| Crystal | Space group | Case | Theory | Remark | Result |
|---|---|---|---|---|---|
| amorphous InGaZnO4 | - | O atom (bonded to 1 In, 1 Ga and 2 Zn; 3.78 Å from the defect) at interstitial H (charge +1; as a hydroxyl; nearest metals Ga at 2.3 Å, In at 2.6 Å, Ga at 2.6 Å, Zn at 2.7 Å and Ga at 2.9 Å) | LAK on r²SCAN geometries | such values missed their lab check; a learned potential made the glass | ¹⁷O quadrupolar coupling constant C_Q -2.64 MHz |
| α-quartz SiO2 | P3221 | Au on Si's site, charge 0, spin 1/2, about C1 symmetry, nucleus: Si with 4 O at 1.60 to 1.65 Å, 1.65 Å from the atom with the most spin | PBEsol on HSE06 geometries | the isotropic part lacks core polarization | isotropic ²⁹Si hyperfine parameter A_iso 9.23 MHz; A_dip(²⁹Si) (A∥ = A_iso + 2A_dip) -0.41 MHz |